First-principles data

Crystal; Symmetry; System; Method; Result
orthorhombic Zr₂GaBi; Amm2; strained +4.5% in shear between [001] and [010]; PET-MAD-S 1.6 (machine-learned potential); "strain energy 5.199 meV/atom; shearing stress (τ) 1.609 GPa"
orthorhombic ZrTiO₄; Cmmm; -0.5% isotropic strain within the (001) plane; rigid-ion Morse (force field); "strain energy 0.845 meV/atom; direction-averaged in-plane stress σip (positive for tension) -2.350 GPa"